Computed values

DFT (LDA) gives Hf2WN (space group Immm) a density of electronic states g(E) within roughly 0.2 eV on either side of the Fermi level of 0.573 states/eV per atom and an average Fermi velocity of 3.363 10⁵ m/s.
PET-OMat-S (machine-learned potential) gives trigonal Ba2Zn2O2SeTe (space group P3m1, #156) a min. optical phonon freq. at Γ (imag. as negative) of 36.90 1/cm, a κl,avg (300 K) of 2.002 W m⁻¹ K⁻¹, a κph(300 K) perpendicular to the c axis of 2.457 W m⁻¹ K⁻¹, a lattice thermal conductivity in the c direction at 300 K of 1.093 W m⁻¹ K⁻¹ and an average lattice thermal conductivity of the isotopically pure crystal at 300 K of 2.019 W m⁻¹ K⁻¹.
DFT (PBEsol) predicts that cubic LiCa4Ga3N6 (space group Im-3m, #229) has an E_form of -0.40 eV/atom.
PET-OMAD-S+D3(BJ) (machine-learned potential) predicts that rhombohedral ordered Ga0.2Al0.8As (space group R3m, #160) has a K0 of 72 GPa.
r2SCAN+rVV10 predicts that rhombohedral graphite (C) (space group R-3m, #166) has a cell length a of 2.455 Å, a lattice constant c of 10.03 Å, a calculated density of 2.285 g/cm3, a mean distance to the closest neighbouring atom of 1.418 Å, a shortest C nearest-neighbour distance of 1.418 Å and a longest C–neighbour distance in the first coordination sphere of 1.418 Å. As measured, it has a = 2.461, c = 10.061 Å (graphite β, rhombohedral, hexagonal axes). As measured, C (phase not stated) has a density of 3.5 g/cm³ (293 K, higher of two allotrope values).
DFT (LDA) predicts that γ′-Ni3Al has a net spin moment of 0.12 μB per atom. As measured, it has a saturation moment per atom of 0.0575 μB (L12).
hybrid DFT (HSE06) gives monoclinic YInSc2Al2N6 (space group Cm, #8) (+4.5% shear, axes [001] and [010]) a calculated lowest direct bandgap of 2.607 eV.
DFT (r2SCAN) gives Mg6ZnS2Se5 (space group R3m) a calculated lowest direct bandgap of 2.635 eV.
hybrid DFT (HSE06) gives ZrTiSi (space group I4/mmm) a min. optical phonon freq. at Γ (imag. as negative) of 143.8 1/cm.
r2SCAN+D3(BJ) predicts that monoclinic ZrS3 (space group P2_1/m, #11) ((001)-plane biaxial strain: -3.6%) has a longest Zr–neighbour distance in the first coordination sphere of 2.649 Å and an ε⊥ (normal to the (001) plane) of 2.058 %.
DFT (r2SCAN) gives rhombohedral Y2RuCo3 (space group R-3m, #166) a density of electronic states g(E) within roughly 0.2 eV on either side of the Fermi level of 0.614 states/eV per atom, a spin polarization P close to the Fermi level of -38.14 % and a largest atomic spin magnetic moment of 1.660 Bohr magnetons.
optB88-vdW predicts that monoclinic ZnN6 (space group P2_1/c, #14) ((001)-plane biaxial strain: +2%) has a calculated lowest direct bandgap of 3.812 eV.